DFT results

PBEsol predicts that PdCo3 [#44] (-1.2% equibiaxial strain in (010)) has a net magnetic moment of 1.36 μB/atom. PBE+D3(BJ) gives tetragonal SnBaF4 (-1.6% equibiaxial strain in (001)) a mean electron effective mass of 0.64 m_e. HSE06 gives a two-dimensional (2D) nanosheet of GaIn3Se3S (biaxially strained in plane by +1.5%) an ionization energy of 6.40 eV. PBEsol predicts that TaWMoSi6 [Cm] (+1.5% shear strain between [100] and [010]) has a computed band gap of 0.00 eV. PBEsol predicts that NbAs2 [#12] (starting from the C2 structure) has a shear modulus (Hill average) of 98.71 GPa, a Young's modulus (Hill average) of 239.7 GPa and an energy relative to the C2/m structure of 0.00 meV/atom. PBE predicts that Hf2Ti3C2N3 [#44] (+2% equibiaxial strain in (001)) has a volume of 11.1 Å³/atom. GLLB-SC predicts that ordered Sn0.25Si0.75Se2 [#81] (remark: doubtful) has a hole mass (harmonic mean over directions) of 0.555 m_e. WC predicts that W3Nb2C2N3 [#6] has a density of states within about 0.2 eV of the Fermi level of 0.178 states/eV per atom. PBE gives hcp La (initial structure: hcp) a density of states within about 0.2 eV of the Fermi level of 2.035 states/eV per atom, a mean Fermi velocity of 3.260 10⁵ m/s and an energy relative to the bcc structure of -97.55 meV/atom. PBEsol predicts that Fe3MoSr4O12 [#123] has a density of states within about 0.4 eV of the Fermi level of 0.300 states/eV per atom, a spin polarisation near the Fermi level of -33.60 % and a largest spin moment on one atom of 3.107 μB. PBE0@PBE predicts that Nb2O5 [#25] has a computed smallest direct gap of 4.668 eV. When Nb2O5 (orthorhombic, Pbam) is measured, the band gap is 3.5 eV. PBEsol gives a two-dimensional (2D) nanosheet of ordered W0.5Mo0.5S2 (biaxially strained in plane by -0.5%) an ionization energy of 5.86 eV.